DFT-r2SCAN gives S on O's site next to a vacancy of O in monoclinic HfO2 (space group P21/c) (on the O site with 3 Hf neighbours at a mean 2.08 Å and the O site with 3 Hf neighbours at a mean 2.08 Å, net spin 1 μB at charge +3 and 0 μB at charge +2, in a metastable form at charge +3) (remark: it has rearranged away from the named sites; one charge is never the lowest (negative U); the host also self-traps holes; such barriers missed their lab check, and real ones can be far lower) a classical barrier for hole capture at charge state +2 (configuration-coordinate diagram) of 0.18 eV.